{"compound": "ZrO2/SiO2 on Si(001)", "system": "Si atom (bonded to 4 O at 1.61 to 1.65 Å; 2.5 Å into the amorphous SiO2 from the Si/SiO2 interface at the channel's lower face) in a stack", "method": "PBEsol ΔSCF on HSE06 geometries", "remark": "atoms' shifts narrowly missed their lab check; one small model of the interface; the frozen core made Si's shifts 12% too large in test molecules; includes this model's interface dipole", "core-level Si 2p binding-energy shift (relative to the mean line inside the Si) [eV]": 2.91, "initial-state part of the Si 2p shift (relative to the mean line inside the Si) [eV]": 1.06, "final-state (screening) part of the Si 2p shift (relative to the mean line inside the Si) [eV]": 1.85}
{"compound": "Si", "space_group": "Fd-3m", "system": "ordered alloy with Ge on 1 of 16 Si sites, neutral Si15Ge cell of symmetry F-43m, in shear on (111) along [11-2], other stresses relaxed", "method": "r2SCAN", "distance between the Si-Ge neighbours that the load stretches most (at 0% shear strain) [Å]": 2.386, "distance between the Si-Ge neighbours that the load stretches most (at 1.4% shear strain) [Å]": 2.390, "distance between the Si-Ge neighbours that the load stretches most (at 3.5% shear strain) [Å]": 2.395, "distance between the Si-Ge neighbours that the load stretches most (at 7% shear strain) [Å]": 2.404, "distance between the Si-Ge neighbours that the load stretches most (at 10.5% shear strain) [Å]": 2.411, "distance between the Si-Ge neighbours that the load stretches most (at 14% shear strain) [Å]": 2.418}
{"compound": "α-Ge", "system": "copper on a lattice site, charge state -3, free-carrier scattering neglected, defect concentration 1 × 10²⁰ cm⁻³", "method": "PBEsol (partly with r2SCAN force constants) + T-matrix and Boltzmann transport", "remark": "the same calculation in r2SCAN missed its lab check on dopants that give free carriers; from a small supercell, whose images affect the defect strongly; the host's gap nearly or wholly closes in this functional; sensitive to a small gap between the defect's levels", "mean phonon-defect scattering rate from the force-constant change alone (0.5 THz) [ns⁻¹]": 0.11, "mean phonon-defect scattering rate from the force-constant change alone (1 THz) [ns⁻¹]": 2.3, "mean phonon-defect scattering rate from the force-constant change alone (1.5 THz) [ns⁻¹]": 34, "mean phonon-defect scattering rate from the force-constant change alone (2 THz) [ns⁻¹]": 100, "mean phonon-defect scattering rate from the force-constant change alone (3 THz) [ns⁻¹]": 59, "mean phonon-defect scattering rate from the force-constant change alone (4 THz) [ns⁻¹]": 6.8}
{"compound": "interstitial molecular N2 in amorphous InGaZnO4", "system": "averaged over sites bordering voids, Fermi level at the bottom of the conduction band, N2 gas as reference", "method": "HSE06", "remark": "a learned potential made the glass; not checked against measurements; without dispersion", "formation energy (charge 0) [eV]": 1.21}
{"compound": "amorphous In-Zn-O with In:Zn = 1:1", "system": "In atom (bonded to 6 O; 2.81 Å from the defect) at interstitial H (charge +1; as a hydroxyl; nearest metals Zn at 2.4 Å, Zn at 2.6 Å, In at 2.6 Å, In at 2.8 Å and In at 3.0 Å)", "method": "LAK on r2SCAN geometries", "remark": "such values missed their lab check, which had only other elements; a learned potential made the glass", "quadrupole coupling C_Q of ¹¹⁵In [MHz]": -150}
{"compound": "C impurity on an interstitial site at the 35.4° Σ27 (1 -4 1)/(-11 -4 5) asymmetric boundary in bcc W", "system": "site 1 of 77, sorted from most to least stable with an ML potential, 0.78 solute atoms nm⁻²", "method": "RPBE", "remark": "not checked against measurements; the solute changed the boundary's structure", "segregation energy from its most stable site in bulk W (negative if bound) [eV]": -3.04}
{"compound": "amorphous SiO2 with 4.1 OH per nm²", "system": "TiCl4 adsorbed on a full inhibitor layer of bis(dimethylamino)dimethylsilane (bound by SiMe2(NMe2)2 + H* → SiC4H12N* + C2H7N; 2.1 per nm²), 1.45 nm² cell", "method": "transition-state theory on r2SCAN+rVV10", "remark": "not checked against measurements; one patch of a glass that a learned potential made; the slab has a lower form; with estimated vibrations", "Arrhenius activation energy of molecular desorption (250 °C) [eV]": 0.66, "log10 of the prefactor of molecular desorption in s⁻¹ (250 °C)": 17.4, "log10 of the rate constant of molecular desorption in s⁻¹ (150 °C)": 9.6, "log10 of the rate constant of molecular desorption in s⁻¹ (250 °C)": 11.1, "log10 of the rate constant of molecular desorption in s⁻¹ (350 °C)": 12.1}
{"compound": "amorphous HfO2 bearing 6.7 OH per nm², with adsorbed HCOOH", "system": "adsorbed without dissociation, 0.84/nm²", "method": "r2SCAN+rVV10", "remark": "one small patch, and a learned potential made the glass; at best metastable, as a reacted form is lower in r2SCAN+rVV10", "shortest bond from adsorbate O to surface Hf [Å]": 2.35, "shortest hydrogen bond (O-H···O, from the adsorbate's H to the acceptor) [Å]": 1.43, "largest change in O-H bond length on adsorption [Å]": 0.092, "largest change in C-O bond length on adsorption [Å]": -0.054, "largest change in C-H bond length on adsorption [Å]": -0.001}
{"compound": "amorphous oxide with a metal composition of In:Ga:Zn = 5:1:3", "system": "Ga atom (bonded to 4 O; 3.51 Å from the defect) at interstitial H (charge -1; as H on metal; nearest metals Zn at 1.7 Å, Ga at 1.7 Å, Zn at 2.8 Å, Zn at 2.9 Å and Ga at 3.1 Å)", "method": "r2SCAN", "remark": "not checked against measurements; a learned potential made the glass; usually not the lowest form at this charge; includes a lasting rearrangement of the glass; without the cell's charged background, about 0.2 eV higher per unit of positive charge; with the core hole its sign may differ", "initial-state Ga 1s binding-energy shift (relative to its element's mean in the defect-free film) [eV]": -0.10, "initial-state Ga 1s binding-energy shift (relative to the same atom without the defect) [eV]": -0.06}
{"compound": "reaction MoO(PhMe)* → MoO* + PhMe* on Mo(110)", "method": "r2SCAN+rVV10//rev-vdW-DF2", "remark": "this method puts whole depositions too far uphill", "reaction energy (each species adsorbed separately) [eV]": 0.33}
{"compound": "Sn in place of one Co atom in the top plane of the ferromagnetic Co(0001) surface", "method": "rev-vdW-DF2", "remark": "this method missed its lab check on pure metals", "substitution energy (Sn taken from solid α-Sn, Co returned to ferromagnetic solid Co) [eV]": -1.29, "segregation energy (from the like site 4.0 Å deep, negative if this site is favored) [eV]": -2.09}
{"compound": "dissociation of adsorbed CF2C(O)O into adsorbed CFC(O)O and F on Ru(0001)", "method": "RPBE//rev-vdW-DF2", "remark": "not checked against measurements", "reaction energy (each species adsorbed separately) [eV]": -0.30}
{"compound": "Al3Sc", "space_group": "Pm-3m", "system": "C at a vacancy trap on the Al sublattice, C adjacent to 3 Al and 2 Sc, including the cost of creating the vacancy, diamond as C source, elemental reservoir for the removed Al", "method": "RPBE on rescaled r2SCAN geometries", "remark": "not checked against measurements", "solution energy (without zero-point energy) [eV]": 2.21}
{"compound": "SnO2 (P42/mnm) with As on 4.17% of the Sn sites (1.1×10²¹ cm⁻³)", "system": "periodic array of neutral dopants, at the undoped r2SCAN lattice, no spin-orbit coupling", "method": "TASK on r2SCAN geometries", "remark": "the same calculation in HSE06 missed its lab check", "calculated change in the band gap (undoped host with as many electrons in jellium) [eV]": -0.021, "rise of the absorption edge (undoped host with as many electrons in jellium) [eV]": 1.390, "optical effective mass (undoped host with as many electrons in jellium) [m_e]": 0.412, "unscreened plasma energy (undoped host with as many electrons in jellium) [eV]": 1.96}
{"compound": "beta-Si3N4", "system": "manganese-for-silicon substitution, most stable geometry for each charge state", "method": "HSE06", "remark": "the supercell may bias an open shell's anisotropy; not checked against measurements", "slope of the formation energy with tensile biaxial strain in the (001) plane (charge -2, Fermi level at the valence band top) [meV/%]": -257, "slope of the formation energy with tensile strain under uniaxial stress along [100] (charge -2, Fermi level at the valence band top, minimum over orientations) [meV/%]": -112, "slope of the formation energy with tensile strain under uniaxial stress along [100] (charge -2, Fermi level at the valence band top, maximum over orientations) [meV/%]": -27}
{"compound": "Ti5Si3", "space_group": "P63/mcm", "system": "native silicon interstitial", "method": "PBEsol", "remark": "the same calculation in r2SCAN missed its lab check on diffusion in compounds", "migration barrier (along c) [eV]": 2.50, "activation energy of diffusion, formation plus migration (along c, stoichiometric crystal at 300 °C) [eV]": 3.95}